First-principles data

With harmonic transition-state theory on RPBE//rev-vdW-DF2, we obtain for N–O bond scission of NO* to N* + O* over Mo(110) (remark: no saddle was found on the path) a log10 k$_{fwd}$ (s⁻¹) at 200 °C of 13.0, a log10 k$_{fwd}$ (s⁻¹) at 300 °C of 13.1, a log10 k$_{fwd}$ (s⁻¹) at 400 °C of 13.1 and a log10(k$_{rev}$/s⁻¹) at 300 °C, per site at unit coverages of -14.2.
Calculations on SiF$_{2}$* → SiF* + F* on Ru(0001) with harmonic transition-state theory on rev-vdW-DF2 (remark: this method missed its lab check on barriers) yield a log10 k$_{fwd}$ (s⁻¹) at 200 °C of 2.5, a log10 k$_{fwd}$ (s⁻¹) at 300 °C of 4.3, a log10 k$_{fwd}$ (s⁻¹) at 400 °C of 5.5, a log10(k$_{rev}$/s⁻¹) at 300 °C, per site at unit coverages of 9.2 and a base-10 logarithm of the reactive sticking coefficient at 300 °C of 0.0.
With harmonic transition-state theory on RPBE//rev-vdW-DF2, we obtain for scission of surface-bound Rh(CH$_{2}$CHCH$_{2}$)(CO) into surface-bound Rh(CH$_{2}$CHCH$_{2}$) and CO on Rh(211) (remark: the saddle is mainly another motion than the bond's breaking) a log10 k$_{fwd}$ (s⁻¹) at 200 °C of 7.6, a log10 k$_{fwd}$ (s⁻¹) at 300 °C of 8.5, a log10 k$_{fwd}$ (s⁻¹) at 400 °C of 9.1 and a log10(k$_{rev}$/s⁻¹) at 300 °C, per site at unit coverages of 7.2.
With harmonic transition-state theory on optB88-vdW//rev-vdW-DF2, we obtain for SiH$_{3}$F* → SiH$_{2}$F* + H* on Ir(211) (remark: the same calculation in rev-vdW-DF2 missed its lab check on barriers; it probably has a faster way to split; no saddle was found on the path) a log10 k$_{fwd}$ (s⁻¹) at 200 °C of 12.8, a log10 k$_{fwd}$ (s⁻¹) at 300 °C of 12.9, a log10 k$_{fwd}$ (s⁻¹) at 400 °C of 12.9 and a base-10 logarithm of the reactive sticking coefficient at 300 °C of 0.0.